DFT results

In the lab, O (solid) shows a density of 1.568 g/cm³ (0 K). When O (oxygen) (Pnnm) is calculated with r2SCAN+D3(BJ), the density is 2.214 g/cm³, the mean distance to the nearest neighbour is 1.428 Å, the lattice constant a is 3.822 Å, the lattice constant b is 6.860 Å, the lattice constant c is 10.98 Å and the mean distance from the O site to its 2 nearest neighbours is 1.428 Å.
When ZrSnPt2Se8 (P1) is calculated with evGW@r2SCAN, the calculated smallest direct gap is 1.588 eV.